Calculated properties

Compound, Case, Functional, Remark, E − E_V of amorphous Si3N4 for the vertical 0 → -1 transition [eV], Relaxation energy after the vertical transition from charge 0 to -1 [eV], E − E_V of amorphous Si3N4 for the vertical -1 → 0 transition [eV], Relaxation energy after the vertical transition from charge -1 to 0 [eV], "Mass-weighted atomic displacement on charge capture or emission, ΔQ (0/-1) [amu^½ Å]"
an N vacancy near the interface of SiO2 on Si3N4 (model 2), "1.2 Å into the amorphous Si3N4 from interface 2, at a site bonded to 3 Si", HSE, one site in one model; a metastable level; this method missed its lab check; includes rebonding, 4.03, 2.66, -0.13, 1.51, 8.8